The (10-10) surface of L11 CuNi (film 5.1 angstroms in thickness) was studied in DFT-PBE (remark: doubtful), where its net magnetic moment equals 0.21 μB per atom.